First-principles data

[r2SCAN meta-GGA] LaRh₂SnP (space group #129): shortest Rh–P bond length = 2.39 Å, shortest Rh–Sn bond length = 2.62 Å, shortest La–P bond length = 3.15 Å
[r2SCAN meta-GGA] Ni3PtSi4 (space group P21/m): Ni 3d PDOS per atom integrated over occupied states = 8.9, EF-referenced center of mass of the occupied Ni 3d partial DOS = -3.03 eV, Pt 5d PDOS per atom integrated over occupied states = 8.9, EF-referenced center of mass of the occupied Pt 5d partial DOS = -5.19 eV, Si 3p PDOS per atom integrated over occupied states = 2.9, EF-referenced center of mass of the occupied Si 3p partial DOS = -4.86 eV
[r2SCAN meta-GGA] RbSbB₂O₆ (space group #9): band gap pressure coefficient = 126 meV/GPa, calculated ∂Eg/∂(ln V) = -7.83 eV, B = 62.2 GPa
[r2SCAN meta-GGA] Ag14ZnSn (space group Amm2): mean Bader basin volume V_Bader of Ag = 17.5 Å^3, mean Bader basin volume V_Bader of Zn = 14.6 Å^3, mean Bader basin volume V_Bader of Sn = 19.9 Å^3